Simulation summary

Q: What does DFT-r2SCAN give for Al at infinite dilution in ScTi2N3 (Immm, #71) (remark: it replaces Sc)?
A: The dissolution energy at saturation is 1.03 eV and the ΔV on adding the solute is -5.1 Å³ per solute atom.

Q: What does r²SCAN with HSE06 band edges give for the Ti vacancy in Bi2Ti4O11 (C2/c, #15) (8f (0.15, 0.26, 0.02)) (remark: further charges may be stable)?
A: The emission bandwidth at 300 K for electron capture by a center of charge +1 is 0.74 eV.

Task: estimate the r²SCAN+rVV10 with HSE06 band edges result for P on N's site in C4H5AgN2 (P21/c) (site 4e at 0.34 0.75 0.36, in equilibrium with the phases into which the crystal would decompose) (remark: further charges may be stable).
Answer: formation energy E_f of the defect with charge +1 for a Fermi level at the top of the valence band 2.62 eV and formation energy E_f of the defect with charge 0 for a Fermi level at the top of the valence band 2.33 eV

Q: What does r²SCAN+U give for the (001) surface of BaW2O6 (C2/m) (ending in half a plane of Ba over 3 O)?
A: The mean in-plane tensile surface stress is -0.6 N/m.

Q: What does r²SCAN+rVV10 with HSE06 band edges give for an Ag self-interstitial in TlAgTe (Pnma, #62)?
A: The (+/0) charge transition level above the VBM is 1.08 eV and the (+/0) charge transition level below the CBM is 0.00 eV.

Task: estimate the DFT-r2SCAN result for the (101) surface of Mg4NiPt3 (I4/mmm) (ending in Mg over Pt, Mg, Pt, Mg and Pt).
Answer: E_vac − EF 3.78 eV

Task: estimate the r²SCAN with HSE06 band edges result for Al at the Hf position in Cu2HfTe2S (C2/m, #12) (under the most favorable growth conditions for the defect).
Answer: formation energy E_f of the defect with charge 0 for a Fermi level at the top of the valence band 0.90 eV and formation energy E_f of the defect with charge -1 for a Fermi level at the top of the valence band 0.92 eV

Task: estimate the DFT-r2SCAN result for a Sr2Cu2O5(010) slab (Pbam, #55) (outermost layer half a layer of O, subsurface O and Cu).
Answer: E_surf 1.05 J/m^2

Task: estimate the DFT-r2SCAN result for a Pb2O3(0001) slab (R-3, #148) (outermost layer Pb, subsurface 3 O).
Answer: cleavage energy per unit area 7.7 meV/Å² and mean in-plane tensile surface stress 0.4 N/m

Q: What does r²SCAN+rVV10 with HSE06 band edges give for a S-on-Sb antisite in La3SbS6 (Cmc21, #36) (under the most favorable growth conditions for the defect) (remark: further charges may be stable)?
A: The formation energy E_f of the defect with charge +1 for a Fermi level at the top of the valence band is 2.06 eV, the formation energy E_f of the defect with charge 0 for a Fermi level at the top of the valence band is 1.79 eV and the formation energy E_f of the defect with charge -1 for a Fermi level at the top of the valence band is 2.50 eV.

Q: What does DFT-r2SCAN give for a Cu2ZnSiTe2S2(100) slab (C2, #5) (outermost layer half a layer of Cu, subsurface Te, from the bulk band edges)?
A: The ionization potential (IP) is 4.59 eV.

Task: estimate the DFT-HSE06 result for a SrNb2O6(010) slab (C2/m, #12) (outermost layer SrNb2O6, subsurface SrNb2O6, from the bulk band edges).
Answer: ionization potential (IP) 7.76 eV

Q: What does r²SCAN+rVV10 with HSE06 band edges give for Li on Zn's site in Zn2TeSe (R3m) (site 3a at 0 0 0.49, in the growth that favours it most)?
A: The formation energy E_f of the defect with charge 0 for a Fermi level at the top of the valence band is 0.56 eV and the formation energy E_f of the defect with charge -1 for a Fermi level at the top of the valence band is 0.63 eV.

Task: estimate the DFT-r2SCAN result for Ni at infinite dilution in ZrSi2 (Cmcm, #63) (remark: it replaces Si).
Answer: dissolution energy at saturation 1.20 eV and ΔV on adding the solute -0.8 Å³ per solute atom

Q: What does DFT-r2SCAN give for Nb at infinite dilution in famatinite (Cu3SbS4) (remark: it replaces Sb; with a chemical potential of -0.85 eV for the replaced atom)?
A: The solution enthalpy referenced to the pure solute element is -3.61 eV.

Task: estimate the DFT-r2SCAN result for the (100) face of minium (Pb3O4) (outermost layer Pb (out of PbO2), subsurface 2 O (out of PbO2) and Pb, from the bulk band edges).
Answer: ionization potential (IP) 4.92 eV